{"formula": "dissociative electron attachment to gas-phase Co(allyl) yielding allyl⁻ and Co", "xc": "CCSD(T)//ωB97X-D3(BJ)", "remark": "not checked against measurements", "thermochemical threshold energy at 0 K [eV]": 1.69}
{"formula": "the gas-phase dissociative electron attachment e⁻ + CH2FCH=CH2 → CH2FCCH2 + H⁻", "case": "parent molecule: 3-fluoropropene", "xc": "CCSD(T)//ωB97X-D3(BJ)", "remark": "not checked against measurements", "thermochemical threshold energy at 0 K [eV]": 3.93}